Computed values

rev-vdW-DF2 predicts that the band of the Hf-F stretch of F bonded to two Hf (mixed with the antisymmetric Hf-F stretch of F bonded to three Hf; the higher in wavenumber of 2 such; 9 modes per cell) on fluorinated monoclinic HfO2(-111), with 18.3 F per nm² (1.3 nm² cell) has a mean internuclear distance r of the bonds taking part in the stretch of 2.027 Å.